Within r2SCAN, BaLuCuS₃ (space group Cmcm) is found to have a calculated least direct gap of 1.56 eV.

Within HSE06, Sm₂BeGa₂O₇ (space group P-42₁m) (remark: 4f levels left out) is found to have a calculated least direct gap of 5.25 eV and a calculated band gap with spin-orbit coupling of 5.23 eV.